{"formula": "CdHgS2", "sg": "P4/mmm, tetragonal", "xc": "DFT-r2SCAN", "calculated band gap [eV]": 0.00}
{"formula": "MgMnCoPt", "sg": "F-43m, cubic", "case": "on the lattice of MgMnRhPt", "xc": "DFT-PBEsol", "calculated band gap [eV]": 0.00}
{"formula": "MgAg2GeSe4", "sg": "C2, monoclinic", "xc": "DFT-HSE06", "calculated band gap [eV]": 1.58}
{"formula": "NbRh2Al5", "sg": "Cm, monoclinic", "xc": "DFT-HSE06", "calculated band gap [eV]": 0.00}
{"formula": "LiNaBi2Te4", "sg": "P2/m, monoclinic", "xc": "GW (G₀W₀@r2SCAN)", "calculated band gap [eV]": 1.69}
{"formula": "PdInSb4", "sg": "P4/mmm, tetragonal", "xc": "DFT (LDA)", "calculated band gap [eV]": 0.00}
{"formula": "C6Al2Cl10N2S4", "sg": "P-1", "case": "-2% uniaxial strain along [001]", "xc": "HSE06+D3", "calculated band gap [eV]": 1.49}
{"formula": "Cs2KTbCl6", "sg": "P4/mmm, tetragonal", "case": "P4/mmm order with 67% unlike pairs", "xc": "r2SCAN50", "calculated band gap [eV]": 0.00}
{"formula": "Fe2Ni", "sg": "Immm, orthorhombic", "case": "+2% biaxial strain in the (010) plane, other dimensions held", "xc": "DFT-r2SCAN", "remark": "doubtful: it relaxed to a cell whose proportions differ from the given one's by over 8%", "calculated band gap [eV]": 0.00}
{"formula": "PtTi4Al5", "sg": "P4/m, tetragonal", "case": "-1.2% uniaxial strain along [001]", "xc": "DFT-HSE06", "calculated band gap [eV]": 0.00}
{"formula": "V2Sn3S10", "sg": "C2/m", "xc": "HSE06+D3(BJ)", "calculated band gap [eV]": 0.00}
{"formula": "COSe", "sg": "R3m, rhombohedral", "case": "+3% biaxial strain in the (10-10) plane", "xc": "HSE06+D3", "calculated band gap [eV]": 5.37}
{"formula": "MoAu2", "sg": "Immm, orthorhombic", "xc": "r2SCAN+D3(BJ)", "calculated band gap [eV]": 0.00}
{"formula": "PbHg3Te4", "sg": "Amm2, orthorhombic", "case": "Amm2 order", "xc": "DFT-PBEsol", "calculated band gap [eV]": 0.00}
{"formula": "Co2VSi2", "sg": "I4/mmm, tetragonal", "xc": "DFT-HSE06", "calculated band gap [eV]": 0.00}
{"formula": "Y4Co2Sn5", "sg": "C2/m, monoclinic", "xc": "DFT-HSE06", "calculated band gap [eV]": 0.00}
{"formula": "CaMnF6", "sg": "Fm-3m", "xc": "DD-r2SCANH", "calculated band gap [eV]": 8.55}
{"formula": "C10H24Cu2N4O8", "sg": "P-1, triclinic", "case": "at 2 GPa", "xc": "HSE06+D3(BJ)", "remark": "not the ground state", "calculated band gap [eV]": 3.35}
{"formula": "Mg3HfSe2Br6", "sg": "P21/c", "xc": "DFT-PBEsol", "calculated band gap [eV]": 1.70}
{"formula": "C26H10N4", "sg": "P-1, triclinic", "xc": "HSE06+D3(BJ)", "remark": "doubtful: differences from other cells or methods may come from unequal k-meshes, smearings or other settings", "calculated band gap [eV]": 0.99}
{"formula": "AgCu5Sn2", "sg": "Pmm2, orthorhombic", "xc": "mBEEF", "calculated band gap [eV]": 0.00}
{"formula": "C6H9FO4", "sg": "P212121", "case": "at 2 GPa", "xc": "r2SCAN+D3(BJ)", "calculated band gap [eV]": 4.62}
{"formula": "PtS2", "sg": "P63mc", "measured": "PtS2 (P-3m1): band gap 0.95 eV", "xc": "DFT (LDA)", "calculated band gap [eV]": 0.53}
{"formula": "Mg4SiGe3P2As6", "sg": "P1, triclinic", "case": "+0.75% uniaxial strain along [001]", "xc": "EV93", "calculated band gap [eV]": 1.57}